DFT results

At the r²SCAN with spin–orbit coupling level, Ca5Al2Sb6 (#55) (remark: The undoped crystal's own electrons and holes change the coefficient by 10 μV/K or more up to 10¹⁹ per cm³ at 600 K and up to 10²⁰ at 900 K, and the second set's often at heavier doping and lower temperature too. Those values hang on the gap, and on giving electrons and holes the same relaxation time. r2SCAN usually makes a gap too narrow. HSE06 gives these bands a gap of 0.55 eV) shows an intrinsic a-axis conductivity per unit relaxation time (σa/τ) at T = 300 K of 0.00090 ×10¹⁸ per Ω m s, an intrinsic a-axis conductivity per unit relaxation time (σa/τ) at T = 600 K of 0.050 ×10¹⁸ per Ω m s, an intrinsic a-axis conductivity per unit relaxation time (σa/τ) at T = 900 K of 0.25 ×10¹⁸ per Ω m s, a relaxation-time-normalized electrical conductivity of the undoped crystal parallel to the b axis at 300 K of 0.0059 ×10¹⁸ per Ω m s, a relaxation-time-normalized electrical conductivity of the undoped crystal parallel to the b axis at 600 K of 0.34 ×10¹⁸ per Ω m s and a relaxation-time-normalized electrical conductivity of the undoped crystal parallel to the b axis at 900 K of 1.4 ×10¹⁸ per Ω m s.

According to HSE06 with spin–orbit coupling, MgHfPt2Sb2 (#122) has an intrinsic a-axis conductivity per unit relaxation time (σa/τ) at T = 300 K of 0.062 ×10¹⁸ per Ω m s, an intrinsic a-axis conductivity per unit relaxation time (σa/τ) at T = 600 K of 0.39 ×10¹⁸ per Ω m s, an intrinsic a-axis conductivity per unit relaxation time (σa/τ) at T = 900 K of 1.1 ×10¹⁸ per Ω m s, a c-axis electrical conductivity per relaxation time σ/τ of the undoped material at 300 K of 0.18 ×10¹⁸ per Ω m s, a c-axis electrical conductivity per relaxation time σ/τ of the undoped material at 600 K of 0.80 ×10¹⁸ per Ω m s and a c-axis electrical conductivity per relaxation time σ/τ of the undoped material at 900 K of 1.7 ×10¹⁸ per Ω m s.